Computed values

| crystal | symmetry | theory | remark | energy of formation [eV/atom] |
|---|---|---|---|---|
| ordered Zn0.5Cd0.5O2 | P2_1/c | hybrid DFT (HSE06) | - | -0.62 |
| NiGe | P4/nmm | MACE-MPA-0 (machine-learned potential) | - | -0.18 |
| CsSnSbBr6 | P312 | PBEsol+D3(BJ) | doubtful: it includes the strain energy of another functional's geometry | -1.16 |
| Li6Br2ICl3 | P1 | PET-OMat-S+D3(BJ) (machine-learned potential) | - | -1.86 |
| SrAuZn2Sn | Imm2 | hybrid DFT (HSE06) | - | -0.43 |
| Zr2MoPt | Fm-3m | DFT (LDA) | - | -0.58 |
| LaPdGe2Sn | I4mm | r²SCAN+rVV10 | - | -0.68 |
| BaZnGaSn2 | I-4m2 | SCAN+rVV10 | doubtful: it includes the strain energy of another functional's geometry | -0.47 |
| TaMoPt2 | Cmmm | hybrid DFT (HSE06) | doubtful: it includes the strain energy of another functional's geometry | -0.56 |
| YScRuAg | P4mm | r²SCAN+SOC | - | -0.47 |
| Pb2LaNbO6 | I4/m | DFT (r2SCAN) | - | -2.39 |
| Zn3MoO6 | R3 | MS2 | doubtful: it includes the strain energy of another functional's geometry | -1.54 |